According to B2GP-PLYP-D3(BJ)//ωB97X-D3(BJ), the gas-phase dissociative ionization e⁻ + InMe(OiPr) → InMe⁺ + OiPr + 2 e⁻ (remark: not checked against measurements) has a thermodynamic threshold energy at 0 K of 9.28 eV.
At the PBE0-D3(BJ)//ωB97X-D3(BJ) level, the gas-phase ion-pair dissociation e⁻ + SbClBr → SbCl⁺ + Br⁻ + e⁻ (remark: not checked against measurements) shows a thermodynamic threshold energy at 0 K of 7.91 eV.
According to r²SCAN-D4//ωB97X-D3(BJ), the gas-phase dissociative ionization e⁻ + AlCl3(NMe3) → AlCl2(NMe3) + Cl⁺ + 2 e⁻ (remark: not checked against measurements) has a thermodynamic threshold energy at 0 K of 18.32 eV.
According to B2GP-PLYP-D3(BJ)//ωB97X-D3(BJ), the gas-phase dissociative electron attachment e⁻ + Zr(OMe)3(SMe) → Zr(OMe)2(SMe)⁻ + OCH3 (remark: not checked against measurements) has a thermodynamic threshold energy at 0 K of 4.58 eV.
According to B2GP-PLYP-D3(BJ)//ωB97X-D3(BJ), the gas-phase ion-pair dissociation e⁻ + BCl(AsH3) → B(AsH3)⁺ + Cl⁻ + e⁻ (remark: not checked against measurements; the neutral has a lower form) has a thermodynamic threshold energy at 0 K of 8.21 eV.
At the ωB97M-V//ωB97X-D3(BJ) level, the gas-phase dissociative ionization e⁻ + GeH2(OMe)2 → GeH(OMe)2 + H⁺ + 2 e⁻ (remark: not checked against measurements) shows a thermodynamic threshold energy at 0 K of 16.93 eV.
According to PBE0-D3(BJ)//ωB97X-D3(BJ), gas-phase negative ion formation via e⁻ + S2Cl2 → SSCl + Cl⁻ (parent molecule: disulfur dichloride) (remark: not checked against measurements) has a thermodynamic threshold energy at 0 K of -1.34 eV.
According to CCSD(T)//ωB97X-D3(BJ), the gas-phase electron-impact dissociative ionization e + SnHF → SnH⁺ + F + 2e (remark: not checked against measurements) has a thermodynamic threshold energy at 0 K of 12.25 eV.
At the PBE0-D3(BJ)//ωB97X-D3(BJ) level, the gas-phase dissociative electron attachment e⁻ + BCl2(NMe3) → BCl2⁻ + NMe3 (remark: not checked against measurements) shows a thermodynamic threshold energy at 0 K of 0.30 eV.
According to r²SCAN-D4//ωB97X-D3(BJ), the gas-phase ion-pair formation e⁻ + CH2=CHCN → C2H3⁺ + CN⁻ + e⁻ (parent molecule: acrylonitrile) (remark: not checked against measurements) has a thermodynamic threshold energy at 0 K of 10.47 eV.
At the ωB97M-V//ωB97X-D3(BJ) level, the reaction ZrO2(g) + e⁻ → ZrO⁻(g) + O(g) (remark: not checked against measurements) shows a thermodynamic threshold energy at 0 K of 5.27 eV.
According to ωB97M-V//ωB97X-D3(BJ), gas-phase negative ion formation via e⁻ + GaBrI → GaI + Br⁻ (remark: not checked against measurements) has a thermodynamic threshold energy at 0 K of -1.68 eV.